First-principles data

1. TaTiMoAl₈Ni in P3m1, no. 156: TM (remark: doubtful: it includes the strain energy of another functional's geometry) mixing enthalpy with respect to P3m1 Ta₂MoAl₈Ni and P3m1 Ti₂MoAl₈Ni -6.455 meV/atom